Simulation summary

Within r²SCAN+rVV10, the band of the bend of OH bonded to Ga and Si (one mode per cell) at the reacting site after the step O-H* + GaMe3 → O-GaMe2* + CH4 on (101) surface of α-cristobalite SiO2 with 4.9 Q³ silanols/nm² (slab model with a cell area of 1.6 nm²) (remark: such values missed their lab check in r2SCAN+rVV10; the product may have lower forms) is found to have a harmonic wavenumber of 1089 cm-1 and a harmonic wavenumber with D in place of H of 815 cm-1.

The band of the Si-H stretch of SiH bonded to three Si (3 modes per cell) at the reacting site after the step SiH2Cl2(g) → SiHCl2* + H* (at two neighbouring top atoms (bare Si and bare Si)) on otherwise H-terminated Si(111) (slab model with a cell area of 1.2 nm²) was studied in DFT (PBEsol) (remark: the product may have lower forms), where its harmonic wavenumber (intensity-weighted mean) equals 2107 cm-1.

The band of the bend of NH bonded to two Si (the higher in wavenumber of 2 such; one mode per cell) at the reacting site before the step N-H* + Hf(NMe2)4 → N-Hf(NMe2)3* + HNMe2 on β-Si3N4(0001) surface terminated with 6.0 NH2 and 6.0 NH per nm² (slab model with a cell area of 1.5 nm²) was studied in DFT (PBEsol) (remark: such values missed their lab check in r2SCAN+rVV10), where its harmonic wavenumber equals 1197 cm-1.